formula	space group	system	method	remark	result
ZrTi3Nb3	P21/m	-	MACE-MPA-0 (machine-learned potential)	without LO-TO splitting	top optical phonon 194 cm⁻¹
rutile-type IrO2	-	Mn substituting for Ir, sublattice concentration 1/8	DFT-r2SCAN	-	density of states within about 0.4 eV of the Fermi level 0.422 states/eV per atom; spin polarisation near the Fermi level 6.16 %; net spin moment of the cell 1.564 μB; largest spin moment on one atom 2.588 μB
HfTl2Cl4Br2	C2/m, no. 12	-	PET-OMat-S (machine-learned potential)	-	shear modulus (Hill average) 1.96 GPa; Young's modulus (Hill average) 5.33 GPa; Poisson's ratio (Hill average) 0.359; longitudinal speed of sound in a polycrystal 1.346 km/s; transverse speed of sound in a polycrystal 0.632 km/s; elastic Debye temperature 65.76 K
ZnNiFe2N	P4/mmm, no. 123	-	DFT-r2SCAN	-	energy of formation -0.1 eV per atom